* amorphous indium gallium zinc oxide with an atomic ratio of In:Ga:Zn = 3:1:2, O atom (bonded to 1 In and 3 Zn; to 1 In and 2 Zn without the defect; 2.58 Å from the defect) at an O vacancy holding one H (charge +1; as H on metal; the missing O was bonded to 2 In and 2 Zn; nearest metals Zn at 1.8 Å, In at 2.1 Å, In at 2.5 Å, Zn at 2.6 Å and In at 3.1 Å): LAK on r2SCAN geometries (remark: such values missed their lab check; a learned potential made the glass) quadrupole coupling C_Q of ¹⁷O -3.19 MHz